DFT results

Crystal  Symmetry  System  Theory  Calculated band gap [eV]
Al2PAs  Cm  -  SCAN  1.75
ordered WS1.75Te0.25  Cm  +1.6% uniaxial strain along [100], other dimensions held  HSE06@PBE  1.33